Simulation summary

According to r²SCAN+rVV10, a gain peak (mostly the O-H stretch of weakly hydrogen-bonded OH bonded to two Hf) in the infrared difference spectrum (after less before, reacting groups only, field normal to the surface, 20 cm-1 line width) of the step O-H* + SiH3(NSi2H6) → O-SiH3* + disilazane on hydroxylated monoclinic HfO2(-111) slab carrying 2.3 bridging and 2.3 terminal OH groups per square nanometer (slab model with a cell area of 1.3 nm²) (remark: such values missed their lab check in r2SCAN+rVV10; the product may have lower forms) has a harmonic wavenumber of 3599 cm-1.

According to DFT-r2SCAN, monoclinic P21/c HfO2 with 6.25% cation-site Mg doping and 3.12% of O sites vacant for charge compensation (Hf30Mg2O62 SQS supercell, one configuration, matched to the polar phase's (111) plane at +2% biaxial strain, own lowest-energy orientation) (remark: not checked against measurements) has an energy relative to the polar Pca21 film of -5.2 meV per formula unit.

According to DFT-r2SCAN, a free-standing [001] NW (diameter 0.93 nm) of PdSi (No. 62) (28-atom Pd14Si14 repeat unit) (remark: partly reconstructed from the ideal cut) has a density of states at the Fermi level of 0.194 states/(eV atom).

At the B3LYP-D4/C-PCM with no outer waters level, aqueous [Hf(C6H5O)(OH)(H2O)6]²⁺ (dodecahedral, singlet, ligand bound by 1 phenolic O; ligand, in any protonation state: phenolate) shows a highest harmonic wavenumber of 3826 cm-1.

At the DFT-HSE06 level, the Bi_{Zn} defect in ordered Mg0.25Zn0.75Se (No. 215) (atomically ordered alloy) (remark: a lower state may be missing) shows a zero phonon line (hole capture at charge 0) of 2.17 eV, a relaxation energy (hole capture at charge 0) of 0.81 eV, a mean phonon energy (hole capture at charge 0) of 15 meV, a lower bound on the Huang Rhys factor (hole capture at charge 0) of 53.3, a classical barrier to nonradiative capture (hole capture at charge 0) of 0.57 eV and an emission peak if radiative (hole capture at charge 0) of 1.36 eV.

At the RPBE//r²SCAN+rVV10 level, the removal of one surface atom as TaH(g) on initially bare cubic TaN(100), after adsorbing 5.2 H per nm² (0.77 nm² cell) (remark: not checked against measurements; an upper bound; r2SCAN+rVV10's magnetism here may be an artefact; the slab may be too thin; the starting surface has a lower form) shows a removal energy (at the easiest site found, with any ligands taken from the surface) of 7.71 eV.

According to RPBE on r²SCAN geometries, Bi migration by the vacancy mechanism in Ir (Fm-3m) (on Ir's site, paired with a vacancy of Ir) (remark: not checked against measurements) has a migration barrier (in all three dimensions) of 2.52 eV, a top of the highest hop in which the guest moves (above the lowest guest-vacancy pair) of 0.55 eV and a solute-vacancy binding energy (positive if they attract) of 0.84 eV.

According to DFT-r2SCAN, the Hf_{La}-H_{i} complex in A-La2O3 (q = +2, 4-fold coordinated O site, host O–La bond lengths 2.37–2.45 Å) (remark: such values missed their lab check, which had only other elements) has an initial-state La 3d binding-energy shift from the perfect crystal (one atom 2.8 Å from the defect's centre) of 0.40 eV, an initial-state La 3d binding-energy shift from the perfect crystal (one atom 3.2 Å from the defect's centre, the lower in value of 2 sorts there) of 0.26 eV, an initial-state La 3d binding-energy shift from the perfect crystal (one atom 3.2 Å from the defect's centre, the higher in value of 2 sorts there) of 0.52 eV, an initial-state La 3d binding-energy shift from the perfect crystal (one atom 3.5 Å from the defect's centre) of 0.20 eV and an initial-state La 3d binding-energy shift from the perfect crystal (one atom 3.8 Å from the defect's centre) of 0.22 eV.

At the DFT-HSE06 level, Ga vacancy point defect near the junction of GaN(0001) and Al0.25Ga0.75N lattice-coherent with it in the plane (4.2 Å inside GaN from its N-polar (000-1) interface with Al0.25Ga0.75N (interface 2), bonded to 4 N) (remark: one site in one model; this method missed its lab check) shows a vertical level above valence band of GaN (charge -2 to -3) of 2.92 eV, a relaxation energy after the vertical transition (charge -2 to -3) of 0.69 eV, a vertical level above valence band of GaN (charge -3 to -2) of 1.70 eV, a relaxation energy after the vertical transition (charge -3 to -2) of 0.54 eV and a mass-weighted displacement ΔQ between the charge states (-2/-3) of 1.8 amu^½ Å.

At the r²SCAN on HSE06 geometries level, B on C's site next to B on C's site in C (Fd-3m) (charge -1, spin 1/2, about D3d symmetry, nucleus: C with 4 C at 1.53 to 1.54 Å, 3.81 Å from the atom with the most spin, mean of 6 alike) shows a net spin on the atom (in its Voronoi cell) of 0.006 electrons.

According to RPBE//rev-vdW-DF2, the dissociation step SiH3CH3(a) → CH3(a) + SiH3(a) on the Si-terminated NbSi2(10-12) slab with extra Si preadsorbed at an areal density of 13.7 nm⁻² (periodic surface cell of 1.53 square nanometres) (remark: not checked against measurements; the surface itself rearranges; the layer rearranges into a higher form than its reference, and a lower one may exist; the layer has a lower arrangement that the search missed) has a reaction energy (each species adsorbed separately) of -1.04 eV.

According to DLPNO-CCSD(T)/CBS//B3LYP-D4 plus ωB97M-V/SMD solvation, the aqueous reaction Br2 + Zn(OH)(SH)(H2O)2 → SHBr + ZnBr(OH)(H2O)2 (undissociated molecules at 1 mol/L in pure water, no explicit solvent) (remark: checked against only a few measurements) has a Gibbs energy of reaction at 25 °C of -95.5 kJ/mol.